Relaxed structures from a DFT study of Au on Y's site in YAl3N4 (Cm)

They can include metastable forms and reference structures, such as a clean host or a free molecule. Learned potentials proposed many of the starting structures, and made any amorphous part.

A periodic cell (Al27AuN36Y8, atomic moments summing to 1.6 μB), relaxed in r2SCAN with forces of up to 0.18 eV/Å left:
72
Lattice="0 -9.8123 0 9.1326 0 5.0285 -8.6343 -4.9061 5.0669" pbc="T T T"
Y 0.02 -6.665 0.014
Y 0.023 -3.151 0.015
N 0.142 -4.909 1.255
N 0.129 -8.333 1.403
N 0.125 -1.486 1.408
Al 1.863 -8.244 2.095
Al 1.829 -4.904 2.056
Al 1.861 -1.568 2.092
Al -1.321 -4.908 2.402
Al -1.378 -11.385 2.462
Al -1.373 -8.24 2.459
N 4.746 -8.193 3.443
N -1.194 -6.557 3.384
N 4.72 -4.907 3.421
N -1.196 -3.257 3.384
N 4.746 -1.619 3.438
N -1.261 -9.812 3.518
N 1.279 -4.906 3.926
N -4.66 -9.807 3.975
N 1.299 -8.19 3.963
N -4.634 -6.532 3.973
N -4.636 -3.274 3.976
N 1.299 -1.622 3.962
Al 0.408 -6.551 4.441
Al 0.407 -3.259 4.438
Al -5.535 -11.453 4.476
Al 0.385 -9.813 4.494
Al -5.537 -8.163 4.476
Al 6.353 -8.168 4.477
Al -5.544 -4.905 4.495
Al 6.346 -4.908 4.458
Al 6.353 -1.644 4.474
Y 3.234 -11.439 5.039
Y 3.231 -8.181 5.043
Y -2.678 -6.538 5.033
Y 3.208 -4.904 5.03
Y -2.681 -3.275 5.034
Y -2.757 -9.814 5.103
N -2.57 -11.477 6.408
N 3.338 -9.811 6.395
N -2.569 -8.151 6.407
N 3.357 -6.539 6.379
N -2.526 -4.906 6.398
N 3.353 -3.266 6.378
N -5.845 -11.469 6.526
N 0.092 -9.811 6.522
N -5.843 -8.152 6.526
N 6.014 -8.187 6.502
N 0.104 -6.55 6.481
N -5.753 -4.905 6.544
N 6.021 -4.901 6.492
N 0.106 -3.26 6.478
N 6.012 -1.623 6.5
Al -0.86 -11.45 7.143
Al 5.037 -9.81 7.138
Al -0.86 -8.174 7.146
Al 5.058 -6.532 7.124
Al -0.805 -4.903 7.124
Al 5.052 -3.275 7.127
Al -4.047 -11.467 7.517
Al 1.856 -9.81 7.51
Al -4.046 -8.16 7.518
Al 1.852 -6.559 7.467
Al -4.011 -4.905 7.504
Al 1.85 -3.245 7.467
N 2.002 -4.901 8.378
N 1.986 -11.449 8.476
N 1.985 -8.17 8.475
N -1.406 -11.449 9.018
N -1.406 -8.176 9.021
N -1.405 -4.904 8.967
Au 0.609 -4.919 9.976

A periodic cell (Al27AuN36Y8, charge +2), relaxed in r2SCAN with forces of up to 0.24 eV/Å left:
72
Lattice="0 -9.8123 0 9.1326 0 5.0285 -8.6343 -4.9061 5.0669" pbc="T T T"
Y 0.038 -6.86 0.175
Y 0.041 -2.932 0.181
N 0.142 -4.898 1.096
N 0.217 -10.473 1.586
N 0.222 -9.177 1.588
Al 1.81 -4.905 1.989
Al 2.119 -8.313 2.122
Al 2.135 -1.505 2.131
Al -1.324 -4.908 2.27
Al -1.506 -11.306 2.511
Al -1.498 -8.33 2.511
N -1.107 -6.611 3.194
N -1.106 -3.207 3.195
N 4.763 -4.908 3.4
N 4.641 -8.171 3.475
N 4.639 -1.644 3.474
N -1.377 -9.82 3.642
N 1.256 -8.24 3.845
N 1.305 -4.904 3.847
N 1.269 -11.381 3.851
N 6.916 -9.811 3.911
N -4.72 -9.809 4.01
N -4.568 -6.559 3.983
N 7.29 -6.58 4.024
N -4.566 -3.246 3.982
N 7.291 -3.225 4.027
Al 0.443 -6.549 4.344
Al 0.447 -3.259 4.341
Al -5.552 -11.478 4.471
Al 0.325 -9.813 4.549
Al 6.264 -8.155 4.506
Al -5.552 -8.144 4.475
Al -5.419 -4.903 4.535
Al 6.413 -4.904 4.471
Al 6.263 -1.654 4.507
Y -2.576 -6.578 4.966
Y 3.238 -4.909 5.013
Y -2.573 -3.237 4.968
Y 3.147 -11.413 5.099
Y 3.14 -8.209 5.09
Y -2.867 -9.812 5.24
N -2.523 -4.909 6.282
N 0.133 -6.556 6.401
N 3.357 -6.545 6.387
N 0.132 -3.253 6.399
N 3.354 -3.272 6.388
N -5.896 -11.503 6.496
N -2.55 -11.536 6.457
N 5.986 -11.418 6.529
N 3.27 -9.809 6.484
N 5.991 -8.205 6.53
N -5.891 -8.119 6.499
N -2.546 -8.091 6.457
N -5.583 -4.906 6.538
N 6.014 -4.905 6.48
N 0.092 -9.81 6.554
Al -0.832 -4.904 7.024
Al 5.054 -6.529 7.134
Al 5.052 -3.282 7.134
Al -0.83 -11.474 7.185
Al 4.977 -9.81 7.186
Al -0.828 -8.148 7.188
Al 1.88 -6.538 7.501
Al -3.871 -4.906 7.546
Al 1.875 -3.281 7.499
Al -4.031 -11.483 7.552
Al 1.793 -9.813 7.626
Al -4.024 -8.146 7.553
N 2.166 -4.908 8.487
N 1.901 -11.499 8.566
N 1.899 -8.129 8.571
Au 0.295 -4.886 9.249

A periodic cell (Al27AuN36Y8, charge -2), relaxed in r2SCAN with forces of up to 0.26 eV/Å left:
72
Lattice="0 -9.8123 0 9.1326 0 5.0285 -8.6343 -4.9061 5.0669" pbc="T T T"
N 0.145 -4.931 1.258
N 0.183 -8.282 1.362
N 0.264 -1.645 1.482
Al 1.831 -4.915 2.047
Al 1.852 -8.256 2.069
Al 1.945 -1.598 2.112
Al -1.295 -8.242 2.417
Al -1.298 -4.919 2.419
Al -1.306 -1.596 2.421
N 4.697 -8.147 3.437
N -1.2 -6.562 3.413
N 4.715 -4.907 3.438
N -1.189 -3.275 3.416
N 4.753 -1.638 3.43
N -1.209 -9.831 3.493
N 1.279 -4.915 3.93
N -4.637 -9.812 3.974
N 1.303 -8.194 3.975
N -4.649 -6.541 3.98
N -4.643 -3.277 3.983
N 1.357 -1.638 4.017
Al -5.527 -11.455 4.479
Al 0.422 -9.83 4.489
Al -5.528 -8.175 4.489
Al 6.324 -8.145 4.453
Al 0.403 -6.562 4.453
Al -5.612 -4.907 4.525
Al 6.344 -4.905 4.461
Al 0.42 -3.258 4.457
Al 6.416 -1.595 4.454
Y -2.705 -6.542 5.024
Y 3.2 -4.915 5.038
Y -2.696 -3.256 5.02
Y -8.609 -11.611 5.067
Y -2.717 -9.813 5.068
Y 3.217 -8.178 5.055
Y -8.63 -8.061 5.065
Y 3.291 -1.642 5.07
Au 8.678 -0.293 5.081
N -2.544 -4.897 6.337
N -2.567 -11.453 6.406
N 3.36 -9.808 6.401
N -2.554 -8.167 6.389
N 3.348 -6.538 6.393
N 3.356 -3.296 6.395
N -5.818 -11.458 6.514
N 0.103 -9.813 6.525
N -5.779 -8.191 6.533
N 6.016 -8.175 6.508
N 0.104 -6.537 6.497
N 6.027 -4.912 6.508
N 0.109 -3.259 6.492
N 5.996 -1.648 6.521
N -5.712 -4.911 6.572
Al -0.86 -11.45 7.15
Al 5.065 -9.812 7.135
Al -0.855 -8.17 7.14
Al 5.05 -6.54 7.139
Al -0.836 -4.884 7.125
Al 5.053 -3.288 7.144
Al -4.061 -11.445 7.506
Al 1.872 -9.815 7.512
Al -4.018 -8.173 7.522
Al 1.86 -6.499 7.544
Al -3.973 -4.894 7.524
Al 1.868 -3.303 7.529
N 2.012 -11.449 8.467
N 2.005 -8.18 8.479
N 1.979 -4.894 8.487
N -1.575 -14.629 8.857
N -1.421 -11.434 9.015
N -1.435 -8.196 8.993

A periodic cell (Al27AuN36Y8, charge -1, atomic moments summing to 0.8 μB), relaxed in r2SCAN with forces of up to 0.19 eV/Å left:
72
Lattice="0 -9.8123 0 9.1326 0 5.0285 -8.6343 -4.9061 5.0669" pbc="T T T"
Y 0.031 -3.127 0.018
N 0.148 -4.919 1.23
N 0.207 -8.349 1.416
N 0.229 -1.488 1.428
Al 1.833 -4.915 2.041
Al 1.913 -8.262 2.106
Al 1.927 -1.57 2.11
Al -1.327 -11.386 2.433
Al -1.335 -8.258 2.438
Al -1.303 -4.917 2.395
N 4.713 -8.173 3.437
N -1.175 -6.569 3.372
N 4.729 -4.912 3.426
N -1.17 -3.264 3.37
N 4.724 -1.647 3.435
N -1.232 -9.825 3.516
N 1.285 -4.913 3.916
N -4.645 -9.818 3.979
N 1.32 -8.195 3.982
N -4.637 -6.542 3.98
N -4.637 -3.281 3.978
N 1.329 -1.632 3.99
Al 0.419 -6.56 4.446
Al 0.423 -3.263 4.446
Al -5.527 -11.463 4.48
Al 0.412 -9.821 4.499
Al -5.526 -8.174 4.48
Al 6.333 -8.17 4.455
Al -5.598 -4.912 4.522
Al 6.356 -4.907 4.461
Al 6.345 -1.636 4.459
Y -2.676 -6.551 5.006
Y 3.212 -4.914 5.029
Y -2.674 -3.268 5.002
Y -8.608 -11.613 5.08
Au 8.691 -9.853 5.107
Y -2.732 -9.818 5.095
Y 3.237 -8.186 5.069
Y 3.25 -1.644 5.072
N -2.542 -4.908 6.334
N -2.563 -11.479 6.408
N 3.35 -9.82 6.418
N -2.559 -8.156 6.407
N 3.348 -6.533 6.4
N 3.35 -3.298 6.403
N -5.827 -11.467 6.523
N 0.099 -9.817 6.528
N -5.821 -8.173 6.526
N 6.012 -8.18 6.509
N 0.108 -6.547 6.483
N 6.03 -4.912 6.499
N 0.111 -3.271 6.483
N 6.012 -1.641 6.504
N -5.706 -4.911 6.569
Al -0.852 -11.46 7.147
Al 5.057 -9.818 7.141
Al -0.849 -8.171 7.147
Al 5.052 -6.536 7.137
Al -0.828 -4.905 7.096
Al 5.054 -3.29 7.137
Al -4.05 -11.463 7.513
Al 1.859 -9.823 7.525
Al -4.042 -8.176 7.515
Al 1.86 -6.509 7.536
Al -3.974 -4.91 7.513
Al 1.86 -3.322 7.535
N 1.992 -11.466 8.482
N 1.992 -8.181 8.484
N 1.964 -4.916 8.512
N -1.554 -4.888 8.857
N -1.408 -11.449 9.018
N -1.406 -8.176 9.019

A periodic cell (Al27AuN36Y8, charge +1, atomic moments summing to 0.8 μB), relaxed in r2SCAN with forces of up to 0.19 eV/Å left:
72
Lattice="0 -9.8123 0 9.1326 0 5.0285 -8.6343 -4.9061 5.0669" pbc="T T T"
Y 0.036 -6.87 0.155
Y 0.037 -2.934 0.152
N 0.14 -4.903 1.093
N 0.182 -9.105 1.5
N 0.185 -0.721 1.51
Al 1.796 -4.903 1.996
Al 2.014 -8.348 2.129
Al 2.01 -1.464 2.13
Al -1.307 -4.903 2.277
Al -1.431 -11.277 2.489
Al -1.432 -8.349 2.484
N -1.086 -6.611 3.186
N -1.088 -3.201 3.197
N 4.749 -4.906 3.389
N 4.659 -8.168 3.479
N 4.66 -1.643 3.479
N -1.353 -9.811 3.658
N 1.288 -11.394 3.913
N 6.912 -9.81 3.901
N 1.29 -8.232 3.91
N 1.307 -4.908 3.864
N -4.561 -13.059 3.993
N -4.716 -9.81 4.025
N -4.558 -6.562 3.993
N 7.282 -6.576 4.017
N 7.282 -3.232 4.016
Al 0.456 -6.561 4.363
Al 0.458 -3.253 4.367
Al -5.554 -11.481 4.485
Al 6.274 -8.157 4.505
Al -5.553 -8.14 4.485
Al 6.401 -4.904 4.463
Al 6.274 -1.652 4.505
Al 0.35 -9.813 4.555
Al -5.423 -4.906 4.551
Y -2.561 -6.575 4.965
Y 3.245 -4.903 5.018
Y -2.567 -3.239 4.968
Y 3.173 -11.422 5.101
Y 3.173 -8.206 5.1
Y -2.855 -9.816 5.236
N -2.527 -4.909 6.282
N 0.112 -6.556 6.399
N 3.365 -6.54 6.386
N 0.117 -3.259 6.4
N 3.365 -3.272 6.389
N -5.928 -11.517 6.507
N -2.564 -11.534 6.455
N 6.005 -11.418 6.535
N 3.286 -9.813 6.486
N 6.002 -8.205 6.536
N -5.925 -8.104 6.508
N -2.568 -8.095 6.452
N 6.017 -4.904 6.483
N 0.085 -9.812 6.567
N -5.605 -4.906 6.554
Al 5.062 -6.536 7.14
Al -0.839 -4.906 7.062
Al 5.062 -3.273 7.141
Al -0.838 -11.474 7.184
Al 4.994 -9.811 7.192
Al -0.842 -8.152 7.182
Al -4.059 -11.492 7.54
Al -4.061 -8.131 7.541
Al 1.877 -6.53 7.492
Al -3.889 -4.906 7.543
Al 1.875 -3.284 7.495
Al 1.802 -9.813 7.616
N 2.189 -4.908 8.472
N 1.911 -11.498 8.557
N 1.91 -8.127 8.556
Au 0.302 -4.9 9.227

A periodic cell (Al27AuN36Y8, charge +1, atomic moments summing to 2.4 μB), relaxed in r2SCAN with forces of up to 0.25 eV/Å left:
72
Lattice="0 -9.8123 0 9.1326 0 5.0285 -8.6343 -4.9061 5.0669" pbc="T T T"
N 0.143 -4.906 1.271
N 0.151 -8.318 1.397
N 0.151 -1.496 1.396
Al 1.913 -8.226 2.093
Al 1.841 -4.905 2.059
Al 1.912 -1.586 2.092
Al -1.403 -8.224 2.45
Al -1.337 -4.904 2.402
Al -1.402 -11.399 2.451
N 4.739 -8.185 3.441
N -1.199 -6.559 3.376
N 4.716 -4.906 3.424
N -1.2 -3.25 3.378
N 4.736 -1.626 3.443
N -1.243 -9.811 3.475
N 1.303 -8.182 3.938
N 1.277 -4.904 3.922
N 1.3 -1.627 3.935
N -4.65 -9.81 3.968
N -4.637 -6.531 3.977
N -4.638 -3.276 3.978
Al 0.407 -6.547 4.432
Al 0.406 -3.263 4.432
Al -5.531 -11.45 4.476
Al 0.394 -9.81 4.469
Al -5.529 -8.171 4.477
Al 6.342 -8.154 4.473
Al -5.523 -4.905 4.513
Al 6.341 -4.904 4.455
Al 6.34 -1.654 4.475
Y 3.229 -8.176 5.049
Y -2.679 -6.524 5.042
Au -8.548 -4.91 5.039
Y 3.203 -4.906 5.029
Y -2.681 -3.291 5.044
Y 3.224 -1.639 5.049
Y -8.618 -11.531 5.074
Y -2.735 -9.812 5.083
Y -8.619 -8.093 5.072
N -2.568 -11.47 6.396
N 3.336 -9.813 6.388
N -2.569 -8.155 6.397
N 3.339 -6.529 6.399
N -2.522 -4.908 6.425
N 3.338 -3.284 6.401
N -5.839 -11.467 6.52
N 0.098 -9.811 6.5
N -5.839 -8.156 6.52
N 6.01 -8.179 6.494
N 0.11 -6.551 6.482
N -5.747 -4.905 6.542
N 6.015 -4.903 6.489
N 0.109 -3.259 6.481
N 6.011 -1.63 6.495
Al -0.86 -11.444 7.134
Al 5.034 -9.811 7.131
Al -0.86 -8.178 7.134
Al 5.05 -6.525 7.132
Al -0.796 -4.905 7.116
Al 5.049 -3.283 7.132
Al -4.039 -11.455 7.513
Al 1.854 -9.812 7.501
Al -4.039 -8.169 7.515
Al 1.838 -6.571 7.476
Al -4.012 -4.906 7.518
Al 1.835 -3.241 7.478
N 1.972 -4.906 8.449
N 1.981 -11.447 8.482
N 1.982 -8.177 8.482
N -1.404 -11.444 9.012
N -1.406 -8.176 9.012
N -1.401 -4.903 8.979

A periodic cell (Al27AuN36Y8, charge +1, atomic moments summing to 0.8 μB), relaxed in r2SCAN with forces of up to 0.18 eV/Å left:
72
Lattice="0 -9.8123 0 9.1326 0 5.0285 -8.6343 -4.9061 5.0669" pbc="T T T"
N 0.17 -4.917 1.206
N 0.217 -8.441 1.381
N 0.215 -1.396 1.381
Al 1.859 -4.919 2.023
Al 1.953 -8.277 2.089
Al 1.951 -1.563 2.085
Al -1.304 -4.918 2.343
Al -1.354 -11.381 2.434
Al -1.354 -8.271 2.43
N -1.135 -6.584 3.297
N -1.137 -3.257 3.303
N 4.741 -8.203 3.409
N 4.741 -4.921 3.382
N 4.742 -1.638 3.407
N -1.24 -9.825 3.492
N -4.646 -9.825 3.948
N 1.339 -8.207 3.934
N 1.31 -4.921 3.887
N 1.335 -1.634 3.93
N -4.625 -6.545 3.953
N -4.631 -3.292 3.951
Al -5.523 -8.181 4.447
Al 6.341 -8.161 4.419
Al 0.451 -6.569 4.397
Al 6.368 -4.918 4.421
Al 0.451 -3.273 4.398
Al 6.341 -1.679 4.421
Al -5.525 -11.469 4.45
Al 0.416 -9.827 4.471
Al -5.522 -4.92 4.531
Au 8.792 -9.825 5.036
Y 3.254 -8.188 5.046
Y -2.645 -6.568 4.963
Y 3.234 -4.916 4.997
Y -2.651 -3.276 4.963
Y 3.25 -1.655 5.041
Y -8.597 -11.593 5.082
Y -2.742 -9.828 5.085
Y -8.589 -8.055 5.079
N -2.531 -4.922 6.296
N -2.554 -11.505 6.375
N 3.343 -9.829 6.382
N -2.554 -8.152 6.374
N 0.116 -6.559 6.435
N 3.342 -6.527 6.391
N 0.118 -3.282 6.435
N 3.341 -3.309 6.389
N -5.835 -11.487 6.495
N 0.105 -9.826 6.49
N -5.835 -8.164 6.492
N 6.032 -8.202 6.46
N -5.699 -4.92 6.529
N 6.031 -4.919 6.463
N 6.033 -1.639 6.46
Al -0.815 -4.919 7.016
Al -0.844 -11.466 7.112
Al 5.048 -9.826 7.112
Al -0.844 -8.189 7.112
Al 5.06 -6.537 7.108
Al 5.06 -3.298 7.107
Al -4.034 -11.48 7.479
Al 1.853 -9.828 7.492
Al -4.034 -8.173 7.48
Al 1.833 -6.574 7.464
Al -3.97 -4.92 7.464
Al 1.835 -3.265 7.467
N 1.976 -11.467 8.471
N 1.977 -8.186 8.466
N 1.967 -4.922 8.477
N -1.421 -4.919 8.835
N -1.381 -11.462 8.993
N -1.377 -8.186 8.995

A periodic cell (Al27AuN36Y8, charge +1, atomic moments summing to 0.8 μB), relaxed in r2SCAN with forces of up to 0.15 eV/Å left:
72
Lattice="0 -9.8123 0 9.1326 0 5.0285 -8.6343 -4.9061 5.0669" pbc="T T T"
Y 0.003 -6.654 0.045
Y 0.006 -3.119 0.042
N 0.126 -4.886 1.241
N 0.094 -8.407 1.418
N 0.099 -1.368 1.419
Al 1.868 -8.24 2.116
Al 1.816 -4.887 2.056
Al 1.87 -1.537 2.116
Al -1.349 -4.885 2.378
Al -1.431 -11.338 2.474
Al -1.434 -8.249 2.471
N -1.189 -6.55 3.334
N -1.188 -3.223 3.341
N 4.705 -4.888 3.417
N -1.306 -9.793 3.55
N 4.734 -8.181 3.455
N 4.734 -1.596 3.453
N 1.267 -4.888 3.921
N -4.645 -13.07 3.986
N 1.281 -11.409 3.959
N -4.698 -9.796 3.986
N 1.281 -8.177 3.96
N -4.64 -6.519 3.985
Al 0.403 -6.535 4.428
Al 0.404 -3.24 4.431
Al -5.563 -11.445 4.484
Al 0.356 -9.794 4.511
Al -5.559 -8.146 4.48
Al 6.334 -8.144 4.491
Al -5.526 -4.89 4.505
Al 6.332 -4.888 4.462
Al 6.335 -1.63 4.489
Y -2.664 -6.525 5.026
Au -8.415 -4.888 4.992
Y 3.197 -4.89 5.035
Y -2.671 -3.253 5.027
Y 3.215 -11.425 5.054
Y -2.805 -9.799 5.134
Y 3.216 -8.174 5.054
N -2.587 -11.474 6.418
N 3.299 -9.8 6.411
N -2.591 -8.119 6.417
N 3.324 -6.524 6.393
N -2.539 -4.889 6.397
N 3.324 -3.259 6.397
N -5.884 -11.464 6.534
N 5.984 -11.413 6.509
N 0.067 -9.793 6.531
N 5.981 -8.174 6.51
N -5.883 -8.123 6.529
N 0.084 -6.536 6.469
N -5.76 -4.887 6.55
N 5.995 -4.886 6.495
N 0.086 -3.244 6.469
Al 5.03 -6.515 7.132
Al -0.817 -4.889 7.114
Al 5.03 -3.26 7.134
Al -0.877 -11.431 7.154
Al 4.997 -9.795 7.151
Al -0.88 -8.158 7.155
Al 1.812 -13.031 7.459
Al -4.062 -11.458 7.527
Al 1.819 -9.799 7.527
Al -4.065 -8.132 7.528
Al 1.813 -6.56 7.456
Al -4.017 -4.889 7.511
N 1.966 -4.893 8.401
N 1.944 -11.444 8.498
N 1.947 -8.151 8.491
N -1.411 -11.432 9.035
N -1.411 -8.155 9.035
N -1.402 -4.885 8.975

A periodic cell (Al27AuN36Y8, charge +1, atomic moments summing to 2.4 μB), relaxed in r2SCAN with forces of up to 0.26 eV/Å left:
72
Lattice="0 -9.8123 0 9.1326 0 5.0285 -8.6343 -4.9061 5.0669" pbc="T T T"
N 0.159 -4.92 1.243
N 0.172 -8.33 1.366
N 0.172 -1.514 1.365
Al 1.856 -4.919 2.031
Al 1.931 -8.239 2.058
Al 1.929 -1.6 2.056
Al -1.381 -8.241 2.423
Al -1.321 -4.92 2.373
Al -1.38 -1.599 2.425
N -1.183 -6.574 3.348
N -1.185 -3.266 3.349
N 4.746 -8.2 3.414
N 4.733 -4.92 3.393
N 4.742 -1.639 3.416
N -1.234 -9.825 3.45
N -4.639 -9.824 3.939
N 1.314 -8.198 3.904
N 1.294 -4.919 3.896
N 1.311 -1.64 3.901
N -4.625 -6.544 3.951
N -4.625 -3.292 3.952
Al -5.516 -11.465 4.448
Al 0.403 -9.825 4.44
Al -5.516 -8.184 4.449
Al 6.35 -8.166 4.442
Al 0.424 -6.562 4.402
Al 6.355 -4.92 4.427
Al 0.422 -3.278 4.401
Al 6.348 -1.672 4.442
Al -5.512 -4.919 4.499
Y 3.236 -8.185 5.023
Y -2.668 -6.548 5.01
Y 3.22 -4.924 5.001
Y -2.669 -3.294 5.012
Y 3.231 -1.657 5.024
Y -2.725 -9.827 5.056
N -2.552 -11.485 6.371
N 3.347 -9.828 6.359
N -2.554 -8.168 6.371
N 3.349 -6.54 6.378
N -2.511 -4.922 6.387
N 3.349 -3.303 6.379
N -5.82 -11.478 6.491
N 0.112 -9.826 6.473
N -5.82 -8.173 6.492
N 6.024 -8.196 6.463
N 0.123 -6.563 6.454
N -5.73 -4.919 6.514
N 6.028 -4.918 6.463
N 0.124 -3.277 6.453
N 6.027 -1.643 6.463
Al -0.844 -11.46 7.107
Al 5.047 -9.827 7.102
Al -0.845 -8.192 7.106
Al 5.063 -6.539 7.106
Al -0.787 -4.92 7.08
Al 5.063 -3.297 7.106
Al -4.026 -11.47 7.485
Al 1.866 -9.826 7.475
Al -4.027 -8.181 7.486
Al 1.85 -6.583 7.457
Al -3.999 -4.92 7.487
Al 1.849 -3.257 7.459
N 1.982 -4.92 8.446
N 1.994 -11.46 8.457
N 1.995 -8.192 8.457
N -1.396 -4.917 8.938
N -1.391 -11.46 8.984
N -1.393 -8.19 8.984
Au 0.504 -4.925 10.04
Y 0.527 -11.543 10.077
Y 0.528 -8.112 10.075

A periodic cell (Al27AuN36Y8, charge -1, atomic moments summing to 0.8 μB), relaxed in r2SCAN with forces of up to 0.22 eV/Å left:
72
Lattice="0 -9.8123 0 9.1326 0 5.0285 -8.6343 -4.9061 5.0669" pbc="T T T"
Y 0.006 -3.115 0.004
N 0.123 -4.895 1.233
N 0.14 -8.317 1.392
N 0.125 -1.473 1.402
Al 1.806 -4.887 2.041
Al 1.859 -8.235 2.078
Al 1.85 -1.549 2.082
Al -1.38 -11.361 2.439
Al -1.37 -8.228 2.434
Al -1.334 -4.887 2.386
N 4.714 -8.151 3.43
N -1.202 -6.537 3.367
N 4.702 -4.89 3.41
N -1.208 -3.239 3.372
N 4.714 -1.627 3.428
N -1.273 -9.792 3.511
N 1.264 -4.888 3.919
N -4.647 -13.058 3.968
N 1.277 -11.415 3.964
N -4.673 -9.791 3.962
N 1.283 -8.17 3.959
N -4.65 -6.516 3.966
Al 0.392 -6.535 4.437
Al 6.334 -4.887 4.445
Al 0.389 -3.241 4.435
Al -5.551 -11.435 4.463
Al 0.371 -9.79 4.487
Al 6.34 -8.183 4.452
Al -5.546 -8.145 4.463
Al -5.58 -4.882 4.501
Al 6.338 -1.59 4.455
Y 3.214 -11.411 5.023
Y 3.214 -8.165 5.028
Y -2.695 -6.526 5.013
Y 3.194 -4.883 5.024
Y -2.696 -3.256 5.021
Y -2.773 -9.788 5.088
N -2.552 -4.892 6.348
N -2.587 -11.45 6.397
N 3.33 -9.789 6.386
N -2.586 -8.136 6.397
N 3.345 -6.527 6.358
N 3.345 -3.235 6.356
N -5.858 -11.441 6.508
N 0.072 -9.791 6.516
N 6.002 -8.163 6.501
N -5.857 -8.148 6.505
N 0.083 -6.527 6.479
N 6.002 -4.883 6.484
N 0.085 -3.242 6.477
N 5.997 -1.605 6.504
N -5.733 -4.895 6.579
Al -0.881 -11.435 7.139
Al 5.031 -9.787 7.124
Al -0.88 -8.149 7.142
Al 5.04 -6.518 7.116
Al 5.037 -3.248 7.119
Al -0.865 -4.886 7.166
Al -4.07 -11.444 7.504
Al 1.844 -9.789 7.496
Al -4.068 -8.144 7.506
Al 1.84 -6.53 7.459
Al -3.988 -4.888 7.517
Al 1.84 -3.235 7.458
N 2.067 -4.877 8.325
N 1.975 -11.426 8.457
N 1.978 -8.153 8.461
N -1.512 -14.701 8.956
N -1.427 -11.431 9.011
N -1.427 -8.153 9.014
Au 0.688 -4.917 9.936
Y 0.504 -11.582 10.09

A periodic cell (Al27AuN36Y8, charge -1, atomic moments summing to 0.8 μB), relaxed in r2SCAN with forces of up to 0.13 eV/Å left:
72
Lattice="0 -9.8123 0 9.1326 0 5.0285 -8.6343 -4.9061 5.0669" pbc="T T T"
Y 0.009 -6.667 0.014
Y 0.004 -3.119 0.013
N 0.122 -4.893 1.249
N 0.151 -8.312 1.407
N 0.133 -1.47 1.41
Al 1.808 -4.891 2.049
Al 1.86 -8.234 2.098
Al 1.851 -1.544 2.096
Al -1.374 -11.371 2.447
Al -1.362 -8.235 2.446
Al -1.335 -4.895 2.403
N 4.708 -8.161 3.444
N -1.2 -6.545 3.38
N 4.701 -4.898 3.428
N -1.203 -3.247 3.385
N 4.701 -1.637 3.445
N -1.268 -9.799 3.524
N 1.265 -4.89 3.927
N -4.646 -13.062 3.985
N 1.279 -11.42 3.98
N -4.675 -9.792 3.98
N 1.285 -8.173 3.982
N -4.65 -6.521 3.986
Al -5.547 -11.438 4.485
Al 0.373 -9.795 4.503
Al 6.329 -8.182 4.472
Al -5.55 -8.148 4.486
Al 0.393 -6.535 4.453
Al -5.581 -4.885 4.527
Al 6.329 -4.894 4.465
Al 0.391 -3.246 4.454
Al 6.325 -1.607 4.471
Y -2.692 -6.533 5.023
Y 3.194 -4.888 5.038
Y -2.692 -3.256 5.029
Y 3.211 -11.422 5.051
Y -2.768 -9.802 5.101
Y 3.216 -8.166 5.051
N -2.586 -11.459 6.419
N 3.328 -9.793 6.41
N -2.589 -8.143 6.416
N 3.34 -6.524 6.39
N -2.558 -4.898 6.362
N 3.341 -3.25 6.387
N -5.854 -11.446 6.526
N 0.076 -9.797 6.536
N 6.002 -8.168 6.517
N -5.859 -8.146 6.525
N 0.08 -6.533 6.496
N 6.002 -4.891 6.503
N 0.082 -3.251 6.499
N 5.997 -1.613 6.516
N -5.737 -4.893 6.581
Al 5.032 -9.791 7.144
Al 5.04 -6.522 7.138
Al 5.038 -3.256 7.137
Al -0.878 -11.44 7.16
Al -0.881 -8.157 7.158
Al -0.864 -4.896 7.17
Al -4.072 -11.451 7.522
Al 1.842 -9.797 7.523
Al -4.075 -8.154 7.522
Al 1.836 -6.521 7.5
Al -3.996 -4.899 7.532
Al 1.837 -3.257 7.495
N 2.048 -4.885 8.398
N 1.978 -11.437 8.481
N 1.975 -8.157 8.482
N -1.552 -4.903 8.947
N -1.43 -11.44 9.031
N -1.433 -8.162 9.03
Au 0.512 -4.898 9.953
